Calculated properties

Formula & Space group & Theory & Remark & Result \\
\hline
NiTa2O6 & Pbcn & r²SCAN & without LO-TO splitting & highest-frequency Γ mode without LO–TO splitting 873 cm^-1 \\
Pt₃CuO₄ & Cmmm, #65 & r²SCAN+U & - & formation enthalpy -0.6 eV per atom \\